DFT results

1. δ-TiN: optB86b-vdW (remark: doubtful: it includes the strain energy of another functional's geometry) ΔEf -1.98 eV per atom [experiment: formation enthalpy -337.86 kJ/mol, or -1.7508 eV/atom (298 K)]
2. Pb2OS (space group P-4m2): rev-vdW-DF2 cell volume per atom 22.7 Å³ per atom
3. TaCrN2 (space group P-6m2): MACE-MPA-0 (machine-learned potential) cell volume per atom 10.0 Å³ per atom
4. tetragonal Fe2Sb (space group No. 129): vdW-DF-cx net spin moment 1.61 μB/atom
5. trigonal Hf2N2S (space group No. 164): SevenNet-0 (machine-learned potential) isotropic shear modulus μ (Hill approximation) 48.98 GPa, E_Hill 133.3 GPa, elastic stiffness c11 255.8 GPa, elastic stiffness c12 144.2 GPa, elastic stiffness c13 106.1 GPa, elastic stiffness c33 226.9 GPa
6. tetragonal AgCuSn2 (space group No. 99): rev-vdW-DF2 (remark: doubtful) density ρ 8.266 g cm⁻³
7. orthorhombic HgZnSSe (space group No. 25): DFT (PBEsol) cell volume per atom 23.7 Å³ per atom
8. rhombohedral Al4C3, (0001) plane strained biaxially by +3%, remaining dimensions unchanged: DFT (PBEsol) mean nearest-neighbour distance 1.995 angstrom, shortest Al nearest-neighbour distance 1.930 angstrom, longest Al–X distance (X = first-shell neighbor) 2.222 angstrom
9. tetragonal Y4Pd4AlBi (space group No. 83): WC DOS within ~0.2 eV of EF 0.574 states/eV per atom
10. trigonal Ca2NH (space group No. 164), uniaxial strain ε = -2% along [0001]: DFT (PBEsol) energy difference ΔE with respect to the unstrained lattice 2.395 meV/atom, uniaxial stress (tension positive) -2.256 GPa
11. cubic TiW (space group No. 221), +1% equibiaxial strain in (001): DFT (PBE) DOS within ~0.2 eV of EF 1.694 states/eV per atom, mean Fermi velocity ⟨vF⟩ 4.366 10⁵ m/s, energy difference ΔE with respect to the unstrained lattice 2.059 meV/atom, average in-plane stress (σxx + σyy)/2 (tensile > 0) 1.712 GPa
12. Ga4PAs3 (space group Amm2): DFT (PBEsol) ΔEf -0.33 eV per atom
13. tetragonal PbGeO2 (space group No. 99): rev-vdW-DF2 bulk modulus 42 GPa
14. rhombohedral ordered InP0.5As0.5 (space group No. 160): rSCAN calculated lowest direct bandgap 0.447 eV
15. MnCoPd3Pt3 (space group Pmm2): RPBE DOS within ~0.2 eV of EF 1.083 states/eV per atom, spin polarization near the Fermi level -36.88 %, highest spin moment of any atom 3.940 μB
16. MoPdGe (space group P-62m): RPBE DOS within ~0.2 eV of EF 0.870 states/eV per atom
17. ZnSiO3 ilmenite, external pressure of 4.5 GPa: DFT (PBEsol) calculated lowest direct bandgap 4.285 eV
18. tetragonal Sr2TiIrS6 (space group No. 87): DFT (PBE) DOS within ~0.2 eV of EF 0.438 states/eV per atom
19. SnSiN2O (space group Cc): rev-vdW-DF2 (remark: doubtful: it includes the strain energy of another functional's geometry) ΔEf -1.00 eV per atom
20. Mg2InGa3O8 (space group R-3m), +1.6% biaxial strain in the (0001) plane: DFT (PBEsol) energy difference ΔE with respect to the unstrained lattice 5.272 meV/atom, average in-plane stress (σxx + σyy)/2 (tensile > 0) 4.958 GPa
21. InGaO3 (space group C2/m): DFT (PBEsol) ΔEf -1.73 eV per atom
22. rhombohedral Ca2MgZn3O6 (space group No. 146): DFT (PBE) density ρ 3.926 g cm⁻³, mean nearest-neighbour distance 2.028 angstrom, unit cell dimension a 6.017 angstrom, lattice parameter c 16.05 angstrom, avg. NN distance at the Ca site (4 neighbors) 2.233 angstrom
23. hexagonal LaLuO3 (space group No. 194), external pressure of 4 GPa: DFT (PBEsol) cell volume per atom 15.4 Å³ per atom
24. Mn6SnGeC2 (space group P4/mmm): DFT (PBE) ΔEf -0.08 eV per atom